First-principles data

At the GGA-PBEsol level, hexagonal palladium sulfide (P6₃/mmc, No. 194) shows a lowest optical phonon frequency at Γ (imaginary shown as negative) of 88.36 cm-1. At the MACE-MPA-0 (machine-learned potential) level, orthorhombic Bi₄AuPd₅ (Immm, No. 71) shows a lowest optical phonon frequency at Γ (imaginary shown as negative) of 13.29 cm-1. At the MACE-MPA-0 (machine-learned potential) level, monoclinic PbCdMg₂SeTe₃ (Pm, No. 6) shows a lowest optical phonon frequency at Γ (imaginary shown as negative) of 15.23 cm-1. At the GGA-PBEsol level, cubic AuTlRb₂H₆ (Fm3̄m, No. 225) shows a lowest optical phonon frequency at Γ (imaginary shown as negative) of 77.28 cm-1. According to SevenNet-0 (machine-learned potential), tetragonal Fe₂RuCa₃O₉ (P4/mmm, No. 123) has a lowest optical phonon frequency at Γ (imaginary shown as negative) of -47.30 cm-1. According to PET-OMat-S (machine-learned potential), monoclinic Y₃ScGeBiS₂ (Pm, No. 6) has a lowest optical phonon frequency at Γ (imaginary shown as negative) of 77.50 cm-1. According to HSEsol, TiNbPb2As2 (P4mm) has a lowest optical phonon frequency at Γ (imaginary shown as negative) of -36.95 cm-1. According to HSEsol, Na2ThSb2 (P-3m1) has a lowest optical phonon frequency at Γ (imaginary shown as negative) of 89.03 cm-1. According to SevenNet-l3i5 (machine-learned potential), tetragonal Mo₅Ti₂ (I4/mmm, No. 139) has a lowest optical phonon frequency at Γ (imaginary shown as negative) of 70.21 cm-1. According to MACE-MPA-0 (machine-learned potential), Li4UO5 (I4/m) (+0.75% biaxial strain in the (001) plane) has a lowest optical phonon frequency at Γ (imaginary shown as negative) of 144.2 cm-1. According to SevenNet-0 (machine-learned potential), rhombohedral Cd₃Zn₂Se₃Te₂ (R3m, No. 160) has a lowest optical phonon frequency at Γ (imaginary shown as negative) of 22.61 cm-1. According to MACE-MPA-0 (machine-learned potential), tetragonal NiZnCe₂N (P4/mmm, No. 123) has a lowest optical phonon frequency at Γ (imaginary shown as negative) of -65.98 cm-1. According to MACE-MPA-0 (machine-learned potential), orthorhombic Ni₇Fe₅ (Cmmm, No. 65) has a lowest optical phonon frequency at Γ (imaginary shown as negative) of 91.88 cm-1. According to PET-OMAD-S (machine-learned potential), orthorhombic Sc₂Sr₂Se₅ (Ima2, No. 46) has a lowest optical phonon frequency at Γ (imaginary shown as negative) of 43.89 cm-1. According to PET-OMat-S (machine-learned potential), BaLa2Co (R-3m) has a lowest optical phonon frequency at Γ (imaginary shown as negative) of 24.84 cm-1. According to EAM (force field), CoPt6Pd5 (Cmmm) has a lowest optical phonon frequency at Γ (imaginary shown as negative) of 77.59 cm-1. At the GGA-PBEsol level, Nb4Mn4Ni4Zn3Ga (P-43m) shows a lowest optical phonon frequency at Γ (imaginary shown as negative) of 101.2 cm-1. At the SevenNet-0 (machine-learned potential) level, tetragonal HfAc₂N₂Se₂ (I4/mmm, No. 139) shows a lowest optical phonon frequency at Γ (imaginary shown as negative) of 54.78 cm-1. According to r²SCAN+D3(BJ), monoclinic C₈H₆Se₂ (P2₁/c, No. 14) (at 3 GPa) has a lowest optical phonon frequency at Γ (imaginary shown as negative) of 49.96 cm-1. According to GGA-PBEsol, IrCu6 (Fmmm) has a lowest optical phonon frequency at Γ (imaginary shown as negative) of -74.43 cm-1. At the GGA-PBEsol level, tetragonal Sn₂Ga₄FeSc₂ (I4/mmm, No. 139) shows a lowest optical phonon frequency at Γ (imaginary shown as negative) of 56.83 cm-1. At the PET-OMat-S (machine-learned potential) level, tetragonal AgAu₅P (P4/mmm, No. 123) shows a lowest optical phonon frequency at Γ (imaginary shown as negative) of 47.66 cm-1. At the SevenNet-l3i5 (machine-learned potential) level, orthorhombic Ti₃SiB (Cmcm, No. 63) shows a lowest optical phonon frequency at Γ (imaginary shown as negative) of 124.9 cm-1. According to GGA-PBEsol, cubic Pb₃Ca (Pm3̄m, No. 221) (-3% biaxial strain in the (001) plane) has a lowest optical phonon frequency at Γ (imaginary shown as negative) of 40.19 cm-1. At the GGA-PBEsol level, Y4Cu2ZnGa (R-3m) shows a lowest optical phonon frequency at Γ (imaginary shown as negative) of 68.69 cm-1. According to SevenNet-l3i5 (machine-learned potential), TaVGe (I4/mmm) has a lowest optical phonon frequency at Γ (imaginary shown as negative) of 80.89 cm-1. According to PET-MAD-S 1.6 (machine-learned potential), monoclinic Ag₂CuFr₃As₂ (C2/m, No. 12) has a lowest optical phonon frequency at Γ (imaginary shown as negative) of 25.70 cm-1. At the rVV10 level, triclinic C₁₈H₁₀Se₄ (P1̄, No. 2) shows a lowest optical phonon frequency at Γ (imaginary shown as negative) of 35.74 cm-1. According to PET-OMat-S (machine-learned potential), tetragonal Ni₇Ta (I4/mmm, No. 139) has a lowest optical phonon frequency at Γ (imaginary shown as negative) of 129.6 cm-1. According to GGA-PBEsol, rhombohedral Bi₂CaHg₂Na₂ (R3̄m, No. 166) has a lowest optical phonon frequency at Γ (imaginary shown as negative) of 38.48 cm-1. At the PET-MAD-S 1.6 (machine-learned potential) level, monoclinic Sn₂MoZrS₈ (C2/m, No. 12) shows a lowest optical phonon frequency at Γ (imaginary shown as negative) of 40.20 cm-1. At the PET-OMat-S (machine-learned potential) level, CrMg2AuN (P4/mmm) (remark: not the ground state) shows a lowest optical phonon frequency at Γ (imaginary shown as negative) of 80.97 cm-1.